- CuAu-I ordered InGaAs2 (#115), (H_{i}–Sn_{In}) defect complex, ordered alloy structure: HSE06 (remark: shallow levels aren't counted) upper limit of the stable charge-state range 2 e, minimum stable defect charge q 0 e
- SrC2-II: r2SCAN convex hull distance ΔE_hull 7 meV per atom, cohesive energy of the solid 5.82 eV atom⁻¹, ρ 3.21 g cm⁻³ [measured: SrC2 (I4/mmm): density 3.19 g/cm³ (pycnometry)]
- Sr2Si2Se5 (P21/c), As on Se's site, site 4e at 0.09 0.08 0.94, in the growth that favours it most: r²SCAN+rVV10 with HSE06 band edges formation energy ΔEf with the Fermi level at the center of the bandgap 0.56 eV
- GaAlF6 (11-20) (#148), outermost layer 2 F, subsurface F, from the bulk band edges: r2SCAN CBM depth below vacuum 5.1 eV
- Ti4Ta2C5 (C2/m), (001) surface, ending in half a plane of C over Ti2Ta: r2SCAN mean in-plane tensile surface stress 1.1 N/m
- alpha-Al2O3 (#167), Cr_{Al} center: r²SCAN with HSE06 band edges (remark: further charges may be stable) zero-phonon energy for electron capture at a centre of charge +1 6.12 eV, Franck–Condon relaxation energy on electron trapping by the +1 charge state 1.08 eV, average phonon energy for electron capture in charge state +1 94 meV, Huang–Rhys factor (lower bound) for electron capture in the +1 charge state 11.5, classical barrier for electron capture by multiphonon emission at a center of charge +1 5.89 eV, vertical emission energy for radiative electron capture by the +1 state 5.04 eV
- spinel Sn3N4 (Fd-3m), (100) surface, ending in half a plane of Sn over 2 N: r2SCAN E_surf 1.9 J m-2
- Mg2ZnS3 (Cc), Zn vacancy, in the growth that favours it most: r²SCAN with HSE06 band edges (remark: further charges may be stable) formation energy ΔEf with the Fermi level at the center of the bandgap 1.92 eV
- Cu2CdSiTe2S2 (#42), N_{Te} center: r²SCAN with HSE06 band edges (0/-1) acceptor level above the valence band 0.14 eV, (0/-1) acceptor level below the conduction band 1.03 eV
- In7AlP8 (#216): r²SCAN+rVV10 convex hull distance ΔE_hull 9 meV per atom, cohesive energy of the solid 3.56 eV atom⁻¹, ρ 4.52 g cm⁻³
- BaCuScTe2Se (#63), N_{Se} center: HSE06 (0/-1) acceptor level above the valence band 0.01 eV, (0/-1) acceptor level below the conduction band 1.00 eV
- BN (010) (#42), outermost layer BN, subsurface BN: r²SCAN+rVV10 outward relaxation of surface N atoms relative to the slab center 0.02 Å, outward relaxation of surface B atoms relative to the slab center 0.02 Å
- Th2O(PO4)2 (Cmce), Gd on Th's site: r²SCAN with HSE06 band edges unpaired electron count excluding 4f shells at charge +2 1, unpaired electron count excluding 4f shells at charge +1 0.00, unpaired electron count excluding 4f shells at charge 0 1, unpaired electron count excluding 4f shells at charge -1 0.00
- Sc5Sb4Te (Immm), (011) surface, ending in half a plane of Te over Sc: r²SCAN+rVV10 E_surf 0.9 J m-2
- rocksalt YBi (111), outermost layer half a plane of Y, subsurface Bi: r²SCAN+rVV10 E_surf 1.4 J m-2
- Pr3NbO4Cl6 (P63/m), (10-10) surface, ending in Cl over Cl, from the bulk band edges: HSE06 (remark: 4f levels left out) valence band maximum below the vacuum level 9.3 eV
- wurtzite BeO, C_{O} center: r²SCAN with HSE06 band edges number of unpaired spins in charge state -2 0.00
- La2MgO4 (I4/mmm), O vacancy, site 4e at 0 0 0.18, in the growth that favours it most: r²SCAN with HSE06 band edges (remark: further charges may be stable; The perfect crystal gains by a distortion that a defect or a carrier set off in another calculation, so it is probably unstable at 0 K, and these numbers are for the undistorted form) formation energy ΔEf with the Fermi level at the center of the bandgap -2.67 eV
- CdZnSi2P4 (#82), Nd_{Cd} center, at the allowed chemical potentials that minimize its formation energy: r²SCAN with HSE06 band edges formation energy (charge +1, Fermi level at VBM) 0.98 eV, formation energy (charge 0, Fermi level at VBM) 2.83 eV, formation energy (charge -1, Fermi level at VBM) 4.96 eV, formation energy (charge -2, Fermi level at VBM) 7.70 eV
- Ni0.5Cu0.5WO4 (P2/c), random alloy: r²SCAN+U enthalpy of formation -1.8 eV atom⁻¹
- RbNa2TmF6 (#146), self-trapped hole: r2SCAN E_trap 1.99 eV, level energy relative to the VBM (E − E_VBM) 4.81 eV, energy cost of the lattice distortion 2.82 eV
- NbMnP (001) (#62), outermost layer Nb, subsurface P: r2SCAN workfunction 4.1 eV
- τ-Ta2Ni21B6, dilute Si solute: r2SCAN (remark: it replaces Ta; with a chemical potential of -1.81 eV for the replaced atom) impurity solution energy relative to its pure element -1.53 eV
- Sr2SnSbAs (P21/m), (10-1) surface, ending in As over Sr: r²SCAN+rVV10 outward relaxation of surface As atoms relative to the slab center 0.10 Å